Calculated properties

## α-quartz SiO2 (P3221), P on Si's site next to interstitial O, in its lowest form at each charge
hybrid DFT (HSE06) results
remark: the supercell may bias an open shell's anisotropy; not checked against measurements
P_min (q = 0), lowest principal value of the elastic dipole tensor Pij (P > 0 for expansion): -0.6 eV
intermediate eigenvalue of the elastic dipole tensor in charge state 0 (positive for lattice expansion): 0.9 eV
largest principal value of the elastic dipole tensor in charge state 0 (positive for lattice expansion): 2.1 eV